Simulation summary

| compound | symmetry | system | method | remark | result |
|---|---|---|---|---|---|
| MoP | P-6m2 | vacancy-assisted palladium migration, on the P sublattice, in a pair with one P vacancy | r2SCAN meta-GGA | not checked against measurements; activation energies built on it missed their lab check | migration barrier (within the (001) plane) 1.74 eV; upper bound on the migration barrier (in all three dimensions) 3.77 eV; top of the highest hop in which the guest moves (above the lowest guest-vacancy pair) 1.26 eV |
| Mo3Si | Pm-3n | rhenium interstitial migration | r2SCAN meta-GGA | not checked against measurements | migration barrier (in all three dimensions) 1.52 eV; solution energy at the highest saddle (against bulk Re) 8.89 eV; energy of the true interstitial above the lowest form, where it takes a host atom's site 0.41 eV; migration barrier as a true interstitial, never resting on a host atom's site 1.11 eV |